Calculated properties

Task: estimate the DFT (PBEsol) result for BaCu2SiS3Se (space group P1).
Answer: polycrystalline transverse sound velocity 2.170 km/s and θ_D from the mean sound velocity 256.6 K

Q: What does DFT (PBEsol) give for Ag2CdSiS3Te (space group Cm, No. 8)?
A: The polycrystalline transverse sound velocity is 1.807 km/s and the θ_D from the mean sound velocity is 211.9 K.